Simulation summary

Calculations on an O substitutional on P (O$_\text{P}$) (site 1 of 2) in Al$_{6}$P$_{5}$N [P31m] (sublattice concentration 1/15) with DFT-PBE (remark: doubtful: it includes the strain energy of another functional's geometry) yield a ΔE$_{sub}$ of -1.76 eV.
With DFT (LDA), we obtain for an Al substitutional on Sn (Al$_\text{Sn}$) (next to 6 S) in TiSn$_{3}$S$_{7}$Se [Cm] (sublattice concentration 1/6) (remark: doubtful: it includes the strain energy of another functional's geometry) a ΔE$_{sub}$ of -1.03 eV.